Computed values

[r²SCAN] Y4AgZn3 (P4/mmm): resistivity–mean free path product along the worst axis = 17.3 ×10⁻¹⁶ Ω m²